DFT results

SeS3 (P1) was studied in rVV10, where its maximum phonon frequency at Γ (simulation cell) equals 514.7 cm^-1 and its alloy formation energy referenced to the C2221 phases of sulfur and selenium equals 15.00 meV/atom.

monoclinic ordered Ga$_{0.25}$Sc$_{0.75}$N (C2/m) was studied in HSE06, where its maximum phonon frequency at Γ (simulation cell) equals 671.0 cm^-1.

Within r2SCAN, orthorhombic ordered Si$_{0.25}$Ge$_{0.75}$ (Imm2) is found to have a maximum phonon frequency at Γ (simulation cell) of 398.8 cm^-1 and an alloy formation energy referenced to the P63/mmc phases of silicon and germanium of 7.288 meV/atom.

monoclinic BaSr$_3$Cd$_2$Sb$_4$ (Cm) was studied in HSE06, where its maximum phonon frequency at Γ (simulation cell) equals 146.3 cm^-1 and its Ba$_2$CdSb$_2$–Sr$_2$CdSb$_2$ mixing energy (Cmc21 endmembers as reference) equals 15.20 meV/atom.

Within PET-OMat-S+D3(BJ) (machine-learned potential), monoclinic LaAlS$_2$ (Pm) is found to have a maximum phonon frequency at Γ (simulation cell) of 397.1 cm^-1.

beta-PbF$_2$ was studied in PBEsol0, where its maximum phonon frequency at Γ (simulation cell) equals 338.3 cm^-1.

Within r2SCAN, rhombohedral Ba$_2$SrIn$_4$O$_9$ (R32) is found to have a maximum phonon frequency at Γ (simulation cell) of 653.5 cm^-1.

Within r2SCAN, AcCuF6 (C2/m) (at 5 GPa) is found to have a maximum phonon frequency at Γ (simulation cell) of 607.7 cm^-1 and a largest local spin magnetic moment μ$_{spin}$ of 1.233 μB.